Computed values

| crystal | space group | case | theory | remark | E_form [eV] |
|---|---|---|---|---|---|
| rhombohedral ordered Hf0.25Zr0.75Se2 | R-3m | neutral interstitial Li, 24-atom cell, μi = μi(pure element) | rVV10 | - | -1.73 |
| trigonal ordered Cd0.5Zn0.5S0.5Se0.5 | P3m1 | neutral Zn-on-Cd antisite defect (next to 4 Se), 48-atom cell, μi = μi(pure element) | LDA | doubtful: it includes the strain energy of another functional's geometry | -0.12 |
| rhombohedral Be4NaAs3 | R-3m | neutral Na vacancy, 32-atom cell, μi = μi(pure element) | PBEsol | - | 1.58 |
| rhombohedral Al7Ag2Mg3 | R-3m | neutral Al-on-Ag antisite defect, 48-atom cell, μi = μi(pure element) | LDA | doubtful: it includes the strain energy of another functional's geometry | 0.77 |
| Sc4SeS3 | P63/mmc | neutral Sc vacancy (next to 3 S and 3 Se), 48-atom cell, from the pure elements | HSE06 | doubtful: it includes the strain energy of another functional's geometry | 1.15 |
| monoclinic ordered Ta0.5Nb0.5C | P2/m | neutral C vacancy (site 3 of 4), 24-atom cell, μi = μi(pure element) | PBEsol | - | 0.43 |
| cubic IrTiLiSi | F-43m | neutral Li vacancy, 64-atom cell, μi = μi(pure element) | vdW-DF2 | doubtful: it includes the strain energy of another functional's geometry | 0.49 |
| triclinic CdPbSeTe | P1 | neutral Pb-on-Se antisite defect (next to 1 Cd and 2 Pb), 36-atom cell, μi = μi(pure element) | vdW-DF-C09 | doubtful: it includes the strain energy of another functional's geometry | 1.67 |
| cubic Laves phase ThMg2 | - | neutral Mg-on-Th antisite defect, 24-atom supercell, Mg-rich conditions | r2SCAN | - | 0.20 |
| trigonal Pt4SnSe10 | P-3m1 | neutral Pt interstitial, 45-atom cell, μi = μi(pure element) | MACE-MPA-0 (machine-learned potential) | doubtful: it includes the strain energy of another functional's geometry | 1.63 |
| Hf2TaSe3Te3 | P3m1 | neutral Se-on-Te antisite (site 3 of 3), 36-atom cell, from the pure elements | r2SCAN+D3(BJ) | - | -0.92 |
| rhombohedral In2Sc2S | R-3m | neutral interstitial O, 35-atom cell, μi = μi(pure element) | r2SCAN | - | -3.99 |
| MoNi3 | Pm-3n | neutral Mo vacancy, 32-atom cell, Ni-rich | PET-OMat-S (machine-learned potential) | - | 2.11 |
| cubic PtFe3 | Pm-3n | neutral Pt vacancy, 32-atom supercell, Fe-rich conditions | SevenNet-l3i5 (machine-learned potential) | - | 3.60 |
| MoNi7 | P-6m2 | neutral Mo-on-Ni antisite (site 3 of 3), 24-atom cell, Mo-rich | PBEsol | - | 0.32 |
| orthorhombic Rb2Li4SbBi | Pmm2 | neutral Li-on-Sb antisite defect, 32-atom cell, μi = μi(pure element) | SevenNet-0 (machine-learned potential) | - | 2.85 |
| orthorhombic AlIn5 | Cmmm | neutral interstitial H, 36-atom supercell, In-rich conditions | HSE06 | doubtful: it includes the strain energy of another functional's geometry | 0.66 |
| orthorhombic ordered Rb0.5Na2.5As | Immm | neutral As vacancy, 32-atom cell, μi = μi(pure element) | PET-OMat-S (machine-learned potential) | - | 1.88 |
| tetragonal ordered IrGa0.75Al0.25 | P4/mmm | neutral interstitial He, 32-atom cell, μi = μi(pure element) | r2SCAN+SOC | doubtful: it includes the strain energy of another functional's geometry | 4.79 |
| orthorhombic Hf2ScCaN4 | Imma | neutral Hf-on-Sc antisite defect, 32-atom cell, μi = μi(pure element) | PBEsol | - | 0.41 |
| trigonal PtSnS4 | P3m1 | neutral interstitial Ar, 24-atom cell, μi = μi(pure element) | PET-MAD-S 1.6 (machine-learned potential) | doubtful: it includes the strain energy of another functional's geometry | 2.74 |
| orthorhombic ordered In0.5Al0.5P0.75As0.25 | Fmm2 | neutral As-on-In antisite defect, 32-atom cell, μi = μi(pure element) | PET-OMat-S (machine-learned potential) | - | 1.64 |
| trigonal AlGa2BP4 | P3m1 | neutral P-on-Al antisite defect, 32-atom cell, μi = μi(pure element) | r2SCAN+rVV10 | doubtful | 2.87 |
| orthorhombic W4NbTiN6 | Pmm2 | neutral Ti vacancy, 48-atom cell, μi = μi(pure element) | AM05 | doubtful: it includes the strain energy of another functional's geometry | 2.21 |
| monoclinic AlGa2N2As | Pm | neutral N vacancy (site 1 of 4), 24-atom cell, μi = μi(pure element) | mBEEF | doubtful: it includes the strain energy of another functional's geometry | 2.25 |
| rhombohedral ordered SnS0.75SeTe0.25 | R3m | neutral Se interstitial, 24-atom cell, μi = μi(pure element) | r2SCAN+SOC | doubtful: it includes the strain energy of another functional's geometry | 1.57 |
| hexagonal AuMn2C | P6_3/mmc | neutral interstitial N, 32-atom cell, μi = μi(pure element) | r2SCAN+rVV10 | doubtful: it includes the strain energy of another functional's geometry | 2.10 |
| tetragonal Ag4Y3Mg | P4/mmm | neutral Mg vacancy, 32-atom cell, μi = μi(pure element) | r2SCAN | - | 1.75 |
| tetragonal Nb3Ta2Zr | P4/mmm | neutral interstitial N, 24-atom cell, μi = μi(pure element) | HSE06 | doubtful: it includes the strain energy of another functional's geometry | -3.77 |
| Ba2YbBiO6 | R-3 | neutral Ba vacancy, 30-atom cell, from the pure elements | r2SCAN+rVV10 | doubtful: it includes the strain energy of another functional's geometry | 9.66 |
| rhombohedral CuK3C4N4 | R3c | neutral N-on-C antisite defect (3-fold site), 24-atom cell, μi = μi(pure element) | HSE06 | - | 1.13 |
| trigonal ordered PtSSe0.8Te0.2 | P3m1 | neutral Pt vacancy (site 5 of 5), 45-atom cell, μi = μi(pure element) | r2SCAN+D3(BJ)-ATM | - | 3.69 |